{"compound": "clean (110) surface of molybdenum", "system": "tricarbonyl(cycloheptatriene)molybdenum adsorbed on a full inhibitor layer of butylphosphonic acid (bound by BuPO3H2 → PC4H10O3* + ½ H2; 5.9 per nm²), less one molecule per cell,, 1.54 nm² supercell", "method": "transition-state theory on r2SCAN+rVV10", "remark": "not checked against measurements; the reference layer relaxed to a lower form; with estimated vibrations", "base-10 logarithm of the rate constant for desorption of the intact molecule in s⁻¹ at 150 °C": 12.4}
{"compound": "gas-phase reaction MoCl5 + cyclo[OSiH2OSiH2OSiH2OSiH2] → Mo(OSiH2OSiH2OSiH2OSiH2Cl)Cl4", "system": "second reactant: a molecular model of a siloxane ring of four Si; surface modeled: silica", "method": "ωB97X-D3(BJ)", "entropy change from separated reactants to the transition state on the doublet potential energy surface at 298 K and 1 bar [J/(mol K)]": -216.2, "ZPE(TS) − ΣZPE(isolated reactants) for the doublet path [kJ/mol]": 4.8}
{"compound": "reaction iPr-amd* → CH3CH(CH3)NC(CH3)NC(CH3)CH3* + H* on Ni-terminated δ-Ni2Si(100) (axes b < a < c)", "system": "iPr-amd: N,N'-diisopropylacetamidinate", "method": "rev-vdW-DF2", "remark": "not checked against measurements", "energy of reaction with all species adsorbed separately [eV]": 0.19}
{"compound": "an isolated pair of neutral N and Mg atoms", "system": "lowest electronic state found, head-on collision, by centre-of-mass energy", "method": "scalar-relativistic CCSD(T)", "remark": "not checked against measurements", "minimum internuclear distance at a collision energy of 3000 eV [Å]": 0.1601}
{"compound": "SiO2 on Si0.5Ge0.5(001) strained to Si", "system": "Si atom (bonded to 4 O at 1.62 to 1.63 Å; 4.1 Å into the amorphous SiO2 from the interface) in a stack", "method": "HSE06 ΔSCF", "remark": "atoms' shifts narrowly missed their lab check; one small model of the interface; the alloy is an ordered stand-in; the frozen core made Si's shifts 12% too large in test molecules; includes this model's interface dipole", "EB − ⟨EB⟩ for Si 2p (average taken inside the Si0.5Ge0.5) [eV]": 4.42}
{"compound": "rhodium monosilicide (RhSi)", "space_group": "Pnma", "system": "(011) surface plane, outer planes as cut: Si2/Rh2/Rh2/Si2 at depths of 0.0/0.7/1.0/1.7 Å, axes: 5.6 × 3.1 × 6.4 Å", "method": "r2SCAN+rVV10//rev-vdW-DF2", "remark": "not checked against measurements", "WF [eV]": 4.79}
{"compound": "gas-phase dissociation MoO2EtCl → MoO2Et + Cl", "method": "B2GP-PLYP-D3(BJ)//ωB97X-D3(BJ)", "remark": "not checked against measurements", "BDE at 0 K [eV]": 4.46}
{"compound": "gas-phase dissociative ionization e⁻ + CrO2Me2 → CrO2Me⁺ (rearranged) + CH3 + 2 e⁻", "method": "ωB97M-V//ωB97X-D3(BJ)", "remark": "not checked against measurements; unsure, as CCSD(T) disagrees; the double hybrid and the other functionals disagree", "thermochemical threshold Eth(0 K) [eV]": 9.84}